Simulation summary

- trinickel silicide (Ni3Si) (space group Pm-3m), N(i), under 1 bar of N2, if no compound forms: PBEsol on rescaled r2SCAN geometries (remark: not checked against measurements) base-10 logarithm of the solid solubility of nitrogen at 100 °C in atoms per matrix atom -27.9, base-10 logarithm of the solid solubility of nitrogen at 400 °C in atoms per matrix atom -17.9, base-10 logarithm of the solid solubility of nitrogen at 800 °C in atoms per matrix atom -13.2
- scandium trialuminide (Al3Sc) (space group Pm-3m), N(i), under 1 bar of N2, if no compound forms: PBEsol on rescaled r2SCAN geometries (remark: not checked against measurements; beyond the dilute limit, so only a formal value) base-10 logarithm of the solid solubility of nitrogen at 100 °C in atoms per matrix atom 5.4, base-10 logarithm of the solid solubility of nitrogen at 400 °C in atoms per matrix atom 1.0, base-10 logarithm of the solid solubility of nitrogen at 800 °C in atoms per matrix atom -1.0
- AuAl2 (space group Fm-3m), interstitial N, under 1 bar of N2, if no compound forms: PBEsol on rescaled r2SCAN geometries (remark: not checked against measurements) base-10 logarithm of the solid solubility of nitrogen at 100 °C in atoms per matrix atom -21.1, base-10 logarithm of the solid solubility of nitrogen at 400 °C in atoms per matrix atom -13.3, base-10 logarithm of the solid solubility of nitrogen at 800 °C in atoms per matrix atom -9.5
- iridium (Ir) (space group Fm-3m), N(i), under 1 bar of N2, if no compound forms: RPBE on rescaled r2SCAN geometries (remark: the same calculation in r2SCAN missed its lab check on heats of solution) base-10 logarithm of the solid solubility of nitrogen at 100 °C in atoms per matrix atom -47.3, base-10 logarithm of the solid solubility of nitrogen at 400 °C in atoms per matrix atom -28.3, base-10 logarithm of the solid solubility of nitrogen at 800 °C in atoms per matrix atom -19.4
- ruthenium aluminide (RuAl) (space group Pm-3m), N(i), under 1 bar of N2, if no compound forms: r2SCAN+rVV10 on rescaled r2SCAN geometries (remark: not checked against measurements) base-10 logarithm of the solid solubility of nitrogen at 100 °C in atoms per matrix atom -8.9, base-10 logarithm of the solid solubility of nitrogen at 400 °C in atoms per matrix atom -6.9, base-10 logarithm of the solid solubility of nitrogen at 800 °C in atoms per matrix atom -5.9
- tungsten (W) (space group Im-3m), N–vacancy complex, vacancies in equilibrium, under 1 bar of N2, if no compound forms: r2SCAN+rVV10 on rescaled r2SCAN geometries (remark: not checked against measurements) base-10 logarithm of the solid solubility of nitrogen at 100 °C in atoms per matrix atom -36.3, base-10 logarithm of the solid solubility of nitrogen at 400 °C in atoms per matrix atom -21.8, base-10 logarithm of the solid solubility of nitrogen at 800 °C in atoms per matrix atom -15.0
- rhodium (Rh) (space group Fm-3m), N–vacancy complex, vacancies in equilibrium, under 1 bar of N2, if no compound forms: r2SCAN meta-GGA (remark: not checked against measurements) base-10 logarithm of the solid solubility of nitrogen at 100 °C in atoms per matrix atom -39.6, base-10 logarithm of the solid solubility of nitrogen at 400 °C in atoms per matrix atom -23.6, base-10 logarithm of the solid solubility of nitrogen at 800 °C in atoms per matrix atom -16.1
- Hf (space group P63/mmc), N trapped at a vacancy, vacancies in equilibrium, under 1 bar of N2, if no compound forms: r2SCAN meta-GGA (remark: not checked against measurements; a site further from the vacancy may bind it more; beyond the dilute limit, so only a formal value) base-10 logarithm of the solid solubility of nitrogen at 100 °C in atoms per matrix atom 13.5, base-10 logarithm of the solid solubility of nitrogen at 400 °C in atoms per matrix atom 5.9, base-10 logarithm of the solid solubility of nitrogen at 800 °C in atoms per matrix atom 2.4
- copper (Cu) (space group Fm-3m), N(i), under 1 bar each of NH3 and H2, if no compound forms: PBEsol on rescaled r2SCAN geometries (remark: the same calculation in r2SCAN missed its lab check on heats of solution) base-10 logarithm of the solid solubility of nitrogen at 100 °C in atoms per matrix atom -36.4, base-10 logarithm of the solid solubility of nitrogen at 400 °C in atoms per matrix atom -19.6, base-10 logarithm of the solid solubility of nitrogen at 800 °C in atoms per matrix atom -11.6
- aluminum (Al) (space group Fm-3m), N–vacancy complex, vacancies in equilibrium, under 1 bar of N2, if no compound forms: r2SCAN+rVV10 on rescaled r2SCAN geometries (remark: not checked against measurements; a site further from the vacancy may bind it more) base-10 logarithm of the solid solubility of nitrogen at 100 °C in atoms per matrix atom -2.2, base-10 logarithm of the solid solubility of nitrogen at 400 °C in atoms per matrix atom -2.7, base-10 logarithm of the solid solubility of nitrogen at 800 °C in atoms per matrix atom -2.8
- Al3 Ru2 (space group I4/mmm), N(i), under 1 bar of N2, if no compound forms: r2SCAN+rVV10 on rescaled r2SCAN geometries (remark: not checked against measurements) base-10 logarithm of the solid solubility of nitrogen at 100 °C in atoms per matrix atom -8.5, base-10 logarithm of the solid solubility of nitrogen at 400 °C in atoms per matrix atom -6.9, base-10 logarithm of the solid solubility of nitrogen at 800 °C in atoms per matrix atom -6.1
- iridium monosilicide (IrSi) (space group Pnma), N(i), under 1 bar of N2, if no compound forms: RPBE on rescaled r2SCAN geometries (remark: not checked against measurements) base-10 logarithm of the solid solubility of nitrogen at 100 °C in atoms per matrix atom -33.7, base-10 logarithm of the solid solubility of nitrogen at 400 °C in atoms per matrix atom -20.9, base-10 logarithm of the solid solubility of nitrogen at 800 °C in atoms per matrix atom -14.9
- rhodium aluminide (RhAl) (space group Pm-3m), N(i), under 1 bar each of NH3 and H2, if no compound forms: r2SCAN+rVV10 on rescaled r2SCAN geometries (remark: not checked against measurements) base-10 logarithm of the solid solubility of nitrogen at 100 °C in atoms per matrix atom -46.4, base-10 logarithm of the solid solubility of nitrogen at 400 °C in atoms per matrix atom -24.9, base-10 logarithm of the solid solubility of nitrogen at 800 °C in atoms per matrix atom -14.7
- titanium (Ti) (space group P63/mmc), N–vacancy complex, vacancies in equilibrium, under 1 bar of N2, if no compound forms: r2SCAN+rVV10 on rescaled r2SCAN geometries (remark: not checked against measurements; a site further from the vacancy may bind it more; beyond the dilute limit, so only a formal value) base-10 logarithm of the solid solubility of nitrogen at 100 °C in atoms per matrix atom 20.9, base-10 logarithm of the solid solubility of nitrogen at 400 °C in atoms per matrix atom 9.9, base-10 logarithm of the solid solubility of nitrogen at 800 °C in atoms per matrix atom 4.9
- titanium trialuminide (TiAl3) (space group I4/mmm), N(i), under 1 bar each of NH3 and H2, if no compound forms: r2SCAN meta-GGA (remark: not checked against measurements; beyond the dilute limit, so only a formal value) base-10 logarithm of the solid solubility of nitrogen at 100 °C in atoms per matrix atom 4.3, base-10 logarithm of the solid solubility of nitrogen at 400 °C in atoms per matrix atom 2.9, base-10 logarithm of the solid solubility of nitrogen at 800 °C in atoms per matrix atom 2.5
- niobium (Nb) (space group Im-3m), N–vacancy complex, vacancies in equilibrium, under 1 bar each of NH3 and H2, if no compound forms: RPBE on rescaled r2SCAN geometries (remark: not checked against measurements; beyond the dilute limit, so only a formal value) base-10 logarithm of the solid solubility of nitrogen at 800 °C in atoms per matrix atom -0.9
- palladium (Pd) (space group Fm-3m), N(i), under 1 bar each of NH3 and H2, if no compound forms: RPBE on rescaled r2SCAN geometries (remark: the same calculation in r2SCAN missed its lab check on heats of solution; run without spin, though r2SCAN would give the crystal moments) base-10 logarithm of the solid solubility of nitrogen at 100 °C in atoms per matrix atom -27.7, base-10 logarithm of the solid solubility of nitrogen at 400 °C in atoms per matrix atom -14.6, base-10 logarithm of the solid solubility of nitrogen at 800 °C in atoms per matrix atom -8.3
- titanium disilicide (TiSi2) (space group Fddd), N(i), under 1 bar of N2, if no compound forms: RPBE on rescaled r2SCAN geometries (remark: not checked against measurements) base-10 logarithm of the solid solubility of nitrogen at 100 °C in atoms per matrix atom -18.9, base-10 logarithm of the solid solubility of nitrogen at 400 °C in atoms per matrix atom -12.6, base-10 logarithm of the solid solubility of nitrogen at 800 °C in atoms per matrix atom -9.6
- vanadium (V) (space group Im-3m), N–vacancy complex, vacancies in equilibrium, under 1 bar of N2, if no compound forms: PBEsol on rescaled r2SCAN geometries (remark: not checked against measurements; run without spin, though r2SCAN would give the crystal moments; a site further from the vacancy may bind it more; beyond the dilute limit, so only a formal value) base-10 logarithm of the solid solubility of nitrogen at 100 °C in atoms per matrix atom 4.0, base-10 logarithm of the solid solubility of nitrogen at 400 °C in atoms per matrix atom 0.5, base-10 logarithm of the solid solubility of nitrogen at 800 °C in atoms per matrix atom -1.0
- OsAl (space group Pm-3m), interstitial N, under 1 bar each of NH3 and H2, if no compound forms: r2SCAN meta-GGA (remark: not checked against measurements) base-10 logarithm of the solid solubility of nitrogen at 100 °C in atoms per matrix atom -21.6, base-10 logarithm of the solid solubility of nitrogen at 400 °C in atoms per matrix atom -11.4, base-10 logarithm of the solid solubility of nitrogen at 800 °C in atoms per matrix atom -6.5
- Pt (space group Fm-3m), interstitial N, under 1 bar each of NH3 and H2, if no compound forms: PBEsol on rescaled r2SCAN geometries (remark: the same calculation in r2SCAN missed its lab check on heats of solution; run without spin, though r2SCAN would give the crystal moments) base-10 logarithm of the solid solubility of nitrogen at 100 °C in atoms per matrix atom -38.2, base-10 logarithm of the solid solubility of nitrogen at 400 °C in atoms per matrix atom -20.6, base-10 logarithm of the solid solubility of nitrogen at 800 °C in atoms per matrix atom -12.3
- nickel monosilicide (NiSi) (space group Pnma), N(i), under 1 bar each of NH3 and H2, if no compound forms: r2SCAN+rVV10 on rescaled r2SCAN geometries (remark: not checked against measurements) base-10 logarithm of the solid solubility of nitrogen at 100 °C in atoms per matrix atom -32.2, base-10 logarithm of the solid solubility of nitrogen at 400 °C in atoms per matrix atom -17.5, base-10 logarithm of the solid solubility of nitrogen at 800 °C in atoms per matrix atom -10.5
- Fe (space group Im-3m), interstitial N, ferromagnetic, under 1 bar of N2, if no compound forms: r2SCAN on rescaled RPBE geometries (remark: the same calculation in RPBE missed its lab check on heats of solution; this functional tends to overestimate metals' moments) base-10 logarithm of the solid solubility of nitrogen at 800 °C in atoms per matrix atom -2.4
- palladium silicide (Pd2Si) (space group P-62m), N(i), under 1 bar each of NH3 and H2, if no compound forms: PBEsol on rescaled r2SCAN geometries (remark: not checked against measurements) base-10 logarithm of the solid solubility of nitrogen at 100 °C in atoms per matrix atom -37.5, base-10 logarithm of the solid solubility of nitrogen at 400 °C in atoms per matrix atom -20.2, base-10 logarithm of the solid solubility of nitrogen at 800 °C in atoms per matrix atom -12.0